Within PET-OMat-S (machine-learned potential), Ag4Au3Mg2 (C2/m) is found to have a ΔHf of -0.29 eV atom⁻¹.
Within HSE, the (100) surface of Fe2MnNi (I4/mmm) (t_film = 5.2 Å) is found to have a computed band gap Eg of 0.00 eV.
Within GGA-PBEsol, the (100) surface of Al2PAs (Pca21) (3.4 Å film) is found to have a surface energy γ of 0.54 J m-2.
The (001) surface of CuPt2 (Pnma) (t_film = 8.1 Å) was studied in MEAM (force field), where its surface energy γ equals 1.72 J m-2.
Within r²SCAN, Sn on the Ta site (site 2 of 2) in orthorhombic tritantalum pentanitride (site fraction 1/18) is found to have a substitution energy of 6.05 eV.
B substituting for C in LaCo3CuC (P6/mmm) (1 in 6) was studied in SCAN+rVV10, where its D(E) averaged from about 0.4 eV below to about 0.4 eV above EF equals 0.712 states/eV per atom.
Within r2SCAN+D3(BJ), ordered PtS0.5Te1.5 (C2/m) is found to have a ΔHf of -0.38 eV atom⁻¹.
CdK4MgSn2 (P-6m2) was studied in PET-MAD-S 1.6 (machine-learned potential), where its compression modulus equals 14 GPa.